r2SCAN on HSE06 geometries predicts that the Fe$_{Ga}$ defect in GaN (charge 0, spin 5/2, about C3v symmetry, nucleus: Ga with 4 N at 1.94 to 1.95 Å, 3.19 Å from the atom with the most spin, mean of 6 alike) (remark: the isotropic part lacks core polarization; in a test radical the isotropic part was over 25% off the all-electron value) has a Fermi contact term for ⁶⁹Ga of 7.32 MHz and an axial hyperfine coupling constant b of ⁶⁹Ga (with A∥ = a + 2b) of 1.00 MHz.